First-principles data

low-density non-crystalline InGaZnO4 (mass density 4.75 g/cm³), Zn atom (bonded to 3 O at 1.84 to 1.99 Å), defect-free, quenched sample 6 by r2SCAN with semicore states (remark: such values missed their lab check; a learned potential made the glass) → C_Q (e²qQ/h) of ⁶⁷Zn 52.8 MHz